Computed values

| formula | space group | functional | mean density of states in a window of roughly ±0.4 eV centred on E_F [states/eV per atom] | degree of spin polarisation around E_F [%] | largest local spin magnetic moment μ_spin [Bohr magnetons] |
|---|---|---|---|---|---|
| HfWV2O8 | P2 | DFT (r2SCAN) | 0.360 | 96.55 | 1.568 |